DFT results

Crystal & System & Functional & Remark & Result \\
\hline
reaction Ir(EtCp)(cod)* → Ir(EtCp)* + cod* on Ir(211) precovered with 7.7 O per nm² & 1.82 nm² cell, cod: 1,5-cyclooctadiene & r2SCAN+rVV10//rev-vdW-DF2 & the same calculation in rev-vdW-DF2 missed its lab check on clean surfaces' barriers; the clean surface was searched harder than the layer; it binds differently on the clean surface & ΔEa,app (covered − clean), with gas-phase reference states 2.82 eV \\
(2×1)-reconstructed Si0.5Ge0.5(100) with each dimer atom capped by a single Cl & O atom (in C4H10AlO; bonded to C and Al) of reacted AlMe2(OiPr) (split into C4H10AlClO (with Cl from the slab, with no bond to the surface) and CH3 (on Ge)), 0.82 nm⁻² coverage & r2SCAN ΔSCF on r2SCAN+rVV10 geometries & its lab check passed, but had no case like this; one random arrangement of the alloy; other products may be lower & O 1s core ionization energy (relative to the vacuum level of the surface with no adsorbate, calibrated using one experimental peak) 536.32 eV \\
acid hydrolysis of the Hf–N bond by aqueous H3O⁺ in the HfF3-NHHf(OH)3 cluster model of an oxidized hafnium nitride surface & 3 additional explicit water molecules, 1 M etchant, hydrolysis & ωB97M-V/SMD//B3LYP-D4 & this method missed its lab check; the metal has fewer neighbors than in many solids, so may react far more easily than its film; the metal may hold too few waters; ωB97M-V's barriers on metals are below measured ones; forms with a further bridge, which can be much lower, were left out & gas-phase electronic energy component of the Gibbs free energy of activation at 25 °C 80.7 kJ mol⁻¹; continuum solvation contribution to ΔG‡ at 25 °C -2.3 kJ mol⁻¹; ZPE correction to the activation free energy at 25 °C -4.2 kJ mol⁻¹; thermal contribution to the activation enthalpy (excluding zero-point energy) at 25 °C -0.7 kJ mol⁻¹; entropy correction (-TΔS) to the Gibbs activation energy at 25 °C 0.8 kJ mol⁻¹ \\
amorphous InGaZnO_x (In/Ga/Zn molar ratio 1/1/2) & O atom (neighbours Zn at 1.93 Å (which has 4 O), Zn at 1.96 Å (4 O), In at 2.03 Å (5 O); 3.91 Å from the defect) at an O vacancy holding one H (charge +1; as H on metal; the missing O was bonded to 1 In and 2 Zn; nearest metals Zn at 1.9 Å, Zn at 1.9 Å, In at 2.8 Å, Ga at 3.2 Å and Ga at 3.4 Å) & HSE06 ΔSCF on r2SCAN geometries & not checked against measurements; a learned potential made the glass; without the cell's charged background, about 0.2 eV higher per unit of positive charge & O 1s BE shift vs. mean O BE of the defect-free film -0.20 eV \\